Relaxed structures from a DFT study of the aqueous equilibrium [Ce(H2O)8]³⁺ + C3H6NO2⁻ ⇌ [Ce(C3H6NO2)(H2O)7]²⁺ + H2O; ligand, in any protonation state: L-alaninate

They can include metastable forms and fragments. Learned potentials proposed many of the starting structures.

A dissolved species (3 C, 1 Ce, 22 H, 1 N and 10 O atoms, charge +2, doublet), relaxed in B3LYP-D4 in a continuum of water:
37
pbc="F F F"
Ce -0.84 -0.343 -0.916
N 1.696 2.046 1.217
C 2.413 0.873 1.789
C 2.799 1.112 3.246
C 1.544 -0.38 1.621
O 2.109 -1.493 1.682
O 0.302 -0.206 1.407
H 2.307 2.871 1.2
H 0.871 2.285 1.78
H 3.315 0.732 1.176
H 1.902 1.256 3.868
H 3.36 0.248 3.629
H 3.437 2.005 3.329
O 0.89 -2.31 -0.718
O -1.888 -2.417 -2.198
O -1.617 -2.115 1.121
O -2.192 1.001 -2.694
O -1.926 1.718 0.318
O 0.798 1.267 -1.128
O -3.483 -0.689 -0.461
O 0.249 -0.746 -3.274
H 1.388 -2.23 0.127
H -2.641 1.781 -2.332
H -1.362 -3.231 -2.147
H 0.659 0.042 -3.665
H 1.039 1.738 -1.937
H -3.988 0.104 -0.225
H -1.276 2.376 0.608
H -0.867 -1.699 1.595
H 1.354 1.825 0.204
H -2.756 -2.65 -1.833
H -2.429 1.492 1.116
H 1.561 -2.292 -1.418
H -1.332 -3.022 0.934
H -0.348 -1.09 -3.957
H -3.399 -1.197 0.364
H -1.652 1.336 -3.427

A dissolved species (3 C, 1 Ce, 20 H, 1 N and 9 O atoms, charge +2, doublet), relaxed in B3LYP-D4 in a continuum of water:
34
pbc="F F F"
Ce -1.164 -0.507 0.374
N 2.618 -0.056 -0.606
C 2.636 1.38 -0.202
C 2.674 2.271 -1.438
C 1.427 1.648 0.711
O 1.059 2.828 0.885
O 0.859 0.631 1.225
H 3.389 -0.264 -1.251
H 2.719 -0.672 0.208
H 3.542 1.541 0.405
H 1.768 2.136 -2.049
H 2.737 3.324 -1.134
H 3.557 2.034 -2.05
O -2.959 -2.158 1.312
O -1.611 2.082 0.317
O -3.261 -0.008 -1.059
O 0.169 -0.509 -1.564
O 0.315 -2.336 1.438
O -1.456 -2.628 -1.318
O -1.885 0.22 2.794
H 1.669 -0.294 -1.075
H -2.992 -2.272 2.275
H -2.928 -3.057 0.948
H -1.861 2.445 -0.547
H -0.781 2.546 0.567
H -3.548 -0.756 -1.607
H -3.197 0.745 -1.668
H -0.006 0.137 -2.264
H 0.264 -3.227 1.057
H 1.261 -2.12 1.466
H -0.74 -2.132 -1.779
H -1.047 -3.449 -1.006
H -1.355 0.947 3.159
H -1.873 -0.47 3.476

A dissolved species (3 C, 1 Ce, 20 H, 1 N and 9 O atoms, charge +2, doublet), relaxed in B3LYP-D4 in a continuum of water:
34
pbc="F F F"
Ce -0.737 0.013 -1.146
N 2.292 -0.51 1.676
C 1.298 -0.531 2.764
C 1.604 0.455 3.899
C -0.097 -0.262 2.188
O -0.169 0.506 1.172
O -1.094 -0.805 2.719
H 3.174 -0.902 2.014
H 2.492 0.455 1.402
H 1.28 -1.553 3.172
H 1.62 1.489 3.517
H 0.846 0.388 4.695
H 2.588 0.229 4.337
O -2.059 -1.689 -2.552
O -2.394 -1.302 0.345
O -2.345 1.861 -0.302
O 1.081 -1.573 -0.454
O -1.622 1.459 -3.106
O 0.72 -0.533 -3.238
O 0.902 2.008 -1.204
H -2.558 1.789 0.642
H -1.449 1.151 -4.01
H 1.695 -1.968 -1.09
H -2.094 -1.176 1.281
H -3.017 -1.751 -2.413
H 1.506 2.027 -0.444
H 1.666 -0.673 -3.075
H 1.642 -1.224 0.335
H -2.413 -2.261 0.203
H 1.47 2.077 -1.987
H -1.935 -1.658 -3.514
H 0.678 0.104 -3.969
H -3.198 1.964 -0.755
H -1.371 2.396 -3.101

A dissolved species (3 C, 1 Ce, 18 H, 1 N and 8 O atoms, charge +2, doublet), relaxed in B3LYP-D4 in a continuum of water:
31
pbc="F F F"
Ce -0.479 0.385 0.472
N 1.266 -1.576 0.183
C 2.363 -1.183 -0.719
C 1.935 -1.347 -2.181
C 2.732 0.288 -0.46
O 1.801 1.031 0.019
O 3.87 0.692 -0.757
H 0.854 -2.46 -0.124
H 1.632 -1.747 1.124
H 3.266 -1.79 -0.541
H 1.072 -0.702 -2.412
H 2.761 -1.081 -2.856
H 1.652 -2.394 -2.376
O 0.224 0.5 2.934
O -2.868 1.132 1.162
O -1.54 -1.241 -1.264
O -0.947 1.683 -1.71
O -0.291 2.892 1.119
O -1.497 -1.66 1.704
H 0.205 1.373 3.356
H -1.059 3.468 0.973
H -1.969 -2.285 1.131
H -2.496 -1.135 -1.39
H -3.219 1.962 0.802
H -0.915 2.65 -1.64
H -2.111 -1.459 2.428
H 0.459 3.358 0.715
H -0.179 -0.111 3.571
H -3.587 0.486 1.068
H -1.161 -1.212 -2.157
H -1.775 1.484 -2.175

A dissolved species (3 C, 1 Ce, 20 H, 1 N and 9 O atoms, charge +2, doublet), relaxed in B3LYP-D4 in a continuum of water:
34
pbc="F F F"
Ce 0.215 0.194 -0.672
N -0.773 0.887 1.689
C -0.25 0.057 2.787
C -1.061 -1.237 2.919
C 1.223 -0.29 2.512
O 1.958 -0.603 3.467
O 1.597 -0.271 1.288
H -1.794 0.921 1.726
H -0.453 1.852 1.798
H -0.288 0.597 3.748
H -0.994 -1.837 1.998
H -0.688 -1.841 3.757
H -2.12 -1.001 3.108
O 2.589 -0.497 -1.498
O -0.728 -0.957 -2.886
O 0.353 -2.399 -0.47
O 1.427 2.411 0.009
O -1.504 2.128 -1.028
O -2.243 -0.727 -0.475
O 0.851 1.621 -2.81
H -2.423 1.817 -1.047
H -2.459 -1.265 0.302
H 0.861 1.103 -3.63
H -0.118 -1.573 -3.322
H -0.514 -2.818 -0.358
H 2.972 -1.284 -1.078
H 1.571 3.106 -0.652
H 1.725 2.041 -2.768
H -1.021 -0.354 -3.588
H 2.287 2.277 0.437
H -2.376 -1.311 -1.24
H 2.676 -0.647 -2.453
H 0.859 -2.648 0.32
H -1.356 2.549 -1.89

A dissolved species with 12 outer waters (3 C, 1 Ce, 44 H, 1 N and 21 O atoms, charge +2, doublet), relaxed in B3LYP-D4 in a continuum of water:
70
pbc="F F F"
Ce -0.155 -1.892 1.219
N -0.486 -3.728 -0.656
C -0.336 -5.114 -0.175
C 0.061 -6.092 -1.279
C 0.601 -5.158 1.051
O 1.158 -6.226 1.36
O 0.711 -4.073 1.728
H 0.245 -3.525 -1.343
H -1.372 -3.63 -1.157
H -1.317 -5.42 0.23
H 0.098 -7.124 -0.902
H 1.052 -5.835 -1.686
H -0.674 -6.051 -2.097
O 1.146 0.359 1.659
O 0.31 1.808 -0.488
O -1.879 -0.167 2.207
O -0.971 -0.575 -0.842
O -2.367 -3.031 1.776
O 1.896 -1.891 -0.344
O 0.333 -1.756 3.786
H -0.55 0.308 -0.681
H 1.142 -2.195 4.092
H 1.644 -1.604 -1.252
H -3.199 -2.567 1.488
H -2.485 0.243 1.57
H 0.872 0.915 0.891
H -0.515 2.347 -0.532
H 0.774 0.831 2.438
H 0.727 1.779 -1.39
H -2.493 -3.968 1.565
H 2.604 -1.268 -0.055
H 0.375 -0.858 4.152
H -1.428 0.575 2.675
H -0.511 -0.881 -1.658
O -2.138 2.972 -0.22
H -2.546 3.583 -0.852
H -2.686 2.152 -0.241
O 1.611 1.638 -2.85
H 1.233 2.438 -3.295
H 2.5 1.92 -2.528
O -0.811 4.013 1.991
H -1.33 3.674 1.226
H 0.034 4.295 1.607
O 0.91 -1.001 -2.78
H 0.997 -1.467 -3.624
H 1.187 -0.065 -2.942
O 0.577 3.993 -3.773
H -0.361 3.943 -4.015
H 0.601 4.524 -2.939
O 3.676 -0.034 0.694
H 2.878 0.249 1.196
H 3.831 0.678 0.054
O 3.887 2.729 -1.738
H 4.689 2.284 -1.427
H 3.443 3.081 -0.932
O -0.38 1.765 3.439
H -0.407 1.935 4.392
H -0.525 2.639 2.987
O 0.802 5.438 -1.432
H 1.297 4.9 -0.772
H -0.048 5.63 -1.009
O -4.569 -1.717 0.941
H -5.098 -1.402 1.689
H -4.231 -0.902 0.504
O 2.19 3.695 0.231
H 2.382 3.802 1.175
H 1.516 2.98 0.164
O -3.439 0.486 -0.389
H -2.64 0.026 -0.745
H -4.043 0.59 -1.141

A dissolved species with 12 outer waters (3 C, 1 Ce, 44 H, 1 N and 21 O atoms, charge +2, doublet), relaxed in B3LYP-D4 in a continuum of water:
70
pbc="F F F"
Ce -0.386 0.128 -0.001
N -1.371 -2.255 -0.81
C -0.369 -3.321 -0.957
C 0.197 -3.331 -2.381
C 0.769 -3.068 0.036
O 1.481 -4.034 0.412
O 0.959 -1.87 0.401
H -1.97 -2.214 -1.636
H -1.99 -2.465 -0.025
H -0.796 -4.313 -0.735
H 0.957 -4.117 -2.489
H 0.655 -2.361 -2.622
H -0.609 -3.526 -3.105
O 1.415 0.869 1.768
O 0.285 2.607 -0.617
O -1.612 1.949 1.587
O -0.963 0.478 -2.544
O -3.007 0.212 -0.365
O 1.918 0.093 -1.352
O -1.056 -1.078 2.195
H -1.251 1.407 -2.734
H -0.241 -1.252 2.714
H 2.325 0.987 -1.403
H -3.588 -0.191 0.332
H -2.141 2.522 0.992
H 1.498 0.141 2.432
H 0.073 3.236 0.088
H 2.339 1.066 1.482
H 1.239 2.749 -0.814
H -3.29 -0.182 -1.224
H 2.593 -0.46 -0.898
H -1.678 -0.612 2.794
H -0.959 2.53 2.049
H -0.219 0.283 -3.162
O -1.995 2.966 -2.988
H -1.312 3.654 -3.002
H -2.443 3.07 -2.114
O -2.983 0.5 3.391
H -3.076 0.881 4.276
H -2.561 1.191 2.819
O -4.525 -0.862 1.605
H -5.449 -0.57 1.575
H -4.122 -0.376 2.363
O 1.474 -1.31 3.42
H 2.15 -1.914 3.023
H 1.679 -1.255 4.365
O 4.053 -1.151 0.019
H 4.805 -1.515 -0.471
H 3.855 -1.801 0.74
O 3.268 -2.868 2.021
H 3.883 -3.498 2.427
H 2.638 -3.405 1.457
O 1.27 -0.205 -3.995
H 1.683 -0.176 -3.099
H 1.678 0.524 -4.485
O -3.347 -0.794 -2.912
H -2.464 -0.36 -2.992
H -3.932 -0.306 -3.51
O 0.433 3.145 2.911
H 0.924 2.365 2.551
H 0.853 3.92 2.509
O 4.009 1.363 0.992
H 4.198 0.443 0.672
H 4.673 1.566 1.667
O 2.961 2.643 -1.133
H 3.516 2.355 -0.369
H 3.544 3.097 -1.76
O -3.186 2.901 -0.503
H -3.285 1.913 -0.497
H -4.078 3.26 -0.385

A dissolved species with 12 outer waters (3 C, 1 Ce, 46 H, 1 N and 22 O atoms, charge +2, doublet), relaxed in B3LYP-D4 in a continuum of water:
73
pbc="F F F"
Ce 0.32 -0.808 0.218
N 1.846 3.169 0.08
C 2.423 3.052 1.426
C 2.367 4.357 2.227
C 1.789 1.874 2.185
O 1.109 1.039 1.521
O 1.994 1.781 3.422
H 0.873 3.487 0.153
H 2.355 3.883 -0.444
H 3.483 2.762 1.304
H 1.322 4.655 2.41
H 2.875 4.255 3.196
H 2.863 5.162 1.662
O -2.217 -1.757 -0.268
O 0.16 -3.404 0.737
O 1.609 0.893 -1.281
O -1.385 0.957 -0.405
O -1.085 -0.581 2.418
O -0.044 -1.533 -2.307
O 1.901 -1.722 2.143
O 2.397 -2.181 -0.691
H -2.644 -1.162 -0.903
H -2.36 -2.669 -0.624
H 0.212 -3.852 -0.134
H -0.644 -3.782 1.168
H 1.727 1.772 -0.755
H 1.199 1.147 -2.136
H -1.636 0.929 -1.355
H -1.294 1.907 -0.137
H -1.889 -1.135 2.544
H -0.52 -0.671 3.219
H -0.816 -1.019 -2.632
H 0.677 -1.347 -2.955
H 1.649 -2.659 2.089
H 1.592 -1.407 3.025
H 3.011 -1.651 -1.251
H 2.092 -2.908 -1.256
O 0.873 -0.464 4.329
H 1.003 -0.597 5.279
H 1.295 0.412 4.087
O 0.567 1.411 -3.875
H 0.831 2.169 -4.418
H 1.077 0.636 -4.209
O -1.826 0.454 -3.066
H -2.601 0.541 -3.641
H -1.078 0.912 -3.521
O -0.009 -4.225 -1.931
H 0.492 -4.71 -2.604
H -0.03 -3.277 -2.217
O -2.566 -4.368 -1.051
H -3.248 -4.631 -1.686
H -1.696 -4.496 -1.501
O -2.151 -4.592 1.713
H -2.434 -4.685 0.778
H -2.666 -3.821 2.033
O 3.747 -0.38 -2.237
H 4.624 0.024 -2.162
H 3.091 0.256 -1.842
O 1.914 -0.943 -4.165
H 2.135 -1.529 -4.904
H 2.742 -0.809 -3.648
O -3.334 -2.103 2.193
H -3.156 -1.904 1.242
H -4.238 -1.807 2.375
O -1.168 3.438 0.647
H -1.364 3.063 1.538
H -1.906 4.055 0.447
O -1.662 2.108 3.011
H -1.518 1.163 2.771
H -2.587 2.156 3.293
O -3.223 5.245 0.071
H -4.104 4.838 0.076
H -3.138 5.624 -0.818

A dissolved species with 12 outer waters (3 C, 1 Ce, 46 H, 1 N and 22 O atoms, charge +2, doublet), relaxed in B3LYP-D4 in a continuum of water:
73
pbc="F F F"
Ce -0.268 -0.445 0.202
N 1.278 3.6 0.81
C 1.973 3.094 2
C 1.959 4.066 3.187
C 1.4 1.736 2.414
O 0.307 1.355 1.891
O 2.036 1.05 3.258
H 0.352 3.952 1.066
H 1.792 4.398 0.431
H 3.02 2.901 1.713
H 0.924 4.255 3.517
H 2.53 3.664 4.037
H 2.411 5.025 2.889
O -2.649 -1.506 -0.04
O -0.189 -3.103 0.346
O 0.817 1.637 -0.979
O -2.133 1.406 -0.025
O -1.381 -0.9 2.474
O -0.87 -0.656 -2.331
O 1.709 -1.279 1.802
O 1.816 -1.205 -1.275
H -3.385 -0.979 -0.41
H -2.713 -2.4 -0.442
H -0.992 -3.578 0.037
H 0 -3.406 1.266
H 0.992 2.383 -0.303
H 0.109 1.994 -1.558
H -1.885 1.995 -0.776
H -2.171 1.982 0.779
H -1.813 -1.762 2.551
H -0.844 -0.779 3.3
H -1.687 -0.235 -2.69
H -0.139 -0.356 -2.916
H 2.576 -1.359 1.336
H 1.855 -0.555 2.452
H 1.778 -0.808 -2.176
H 1.801 -2.179 -1.436
O -0.816 -3.348 -3.157
H 0.042 -3.646 -2.791
H -0.86 -2.396 -2.909
O 1.495 -3.897 -1.605
H 0.953 -3.814 -0.782
H 2.161 -4.58 -1.436
O 0.739 -3.592 2.872
H 0.107 -3.384 3.576
H 1.169 -2.731 2.651
O -1.935 2.871 2.264
H -1.078 2.387 2.296
H -2.458 2.509 2.995
O -2.363 -4.03 -1.045
H -2.898 -4.835 -1.104
H -1.888 -3.922 -1.911
O -4.436 0.408 -1.01
H -3.744 0.939 -0.542
H -5.294 0.702 -0.671
O -3.053 0.671 -3.327
H -3.465 0.45 -4.175
H -3.751 0.578 -2.635
O -1.394 2.635 -2.377
H -2.009 2.067 -2.895
H -1.61 3.553 -2.598
O 4.014 -1.157 0.316
H 4.532 -1.961 0.161
H 3.362 -1.122 -0.424
O 0.125 -0.395 4.685
H 0.545 -1.173 5.083
H 0.862 0.102 4.257
O 2.786 2.065 -2.848
H 2.14 1.974 -2.103
H 2.611 2.938 -3.228
O 1.407 -0.077 -3.767
H 1.956 0.739 -3.658
H 1.73 -0.533 -4.558
